A free-standing 2D crystal of r-boron nitride (layer count 2) was studied in MS2, where its hole effective mass (harmonic mean over directions) equals 1.429 mₑ.

Within DFT (PBEsol), a (010)-oriented surface of HfTiO$_{4}$ (hafnium titanate) (space group P2$_{1}$/m, #11) (3.8 Å thick film) is found to have a calculated energy gap of 4.12 eV. In experiments on HfTiO4 (orthorhombic, Pbcn), the optical gap is 3.42 eV (film, as deposited, indirect allowed transition, XPS Hf:Ti 0.48:0.52, optical absorption).

Within DFT (PBEsol), a (010)-oriented surface of HfTiSi$_{4}$ (space group Amm2, #38) (5.4 Å thick film) is found to have a surface energy σ of 2.27 J/m².

Within optB88-vdW, a neutral C vacancy in Si3CGe2 (space group P3m1) (24-atom cell) is found to have a DOS within ~0.4 eV of E$_{F}$ of 0.189 states/eV per atom.